Calculated properties

rev-vdW-DF2 predicts that CH3C(O)2CHC(CH3)O adsorbed on the Ir (111) facet has a shortest O–Ir bond length between adsorbate and surface of 1.98 Å, a shortest C–Ir bond length between adsorbate and surface of 2.11 Å, a d_max(C-C) within the adsorbate of 1.60 Å and a maximum C-O bond length within the adsorbate of 1.40 Å.